We ran HISS on H_i in a-Ga-Zn-O (Ga:Zn = 1:5) (150-atom sample no. 3, Fermi level at the conduction band minimum, against ½H2) (remark: a learned potential made the glass; not checked against measurements) and found that its defect formation energy at the lowest-energy site, q = +1 is -0.48 eV.